{"compound": "(0001)-oriented wurtzite Al₀.₆₇Sc₀.₃₃N between shorted (111)-oriented platinum electrodes", "system": "8 cation planes thick, ordered alloy with zigzag chains of the rarer cation, fcc Pt strained to fit the film, abrupt single-domain model, polarized from bottom to top, with one added N atom in the layer of cation plane 6 from the bottom, one per 55 Å², neutral cell, planes counted from the interface that the polarization points away from", "method": "r2SCAN+rVV10", "remark": "not checked against measurements", "density of states at the Fermi level in cation plane 1 [per eV per cation]": 0.022, "density of states at the Fermi level in cation plane 2 [per eV per cation]": 0.0026, "density of states at the Fermi level in cation plane 3 [per eV per cation]": 0.0020, "density of states at the Fermi level in cation plane 4 [per eV per cation]": 0.0024, "density of states at the Fermi level in cation plane 5 [per eV per cation]": 0.031, "density of states at the Fermi level in cation plane 6 [per eV per cation]": 0.039}